HSE predicts that a Sn atom (bonded to 6 O at 2.04 to 2.09 Å; 6.5 Å into the rutile SnO2 from the interface) in a stack of amorphous SiO2 on rutile SnO2(101) (remark: one small model of the interface) has an IAO partial charge on Sn in the ground state of 1.77 e.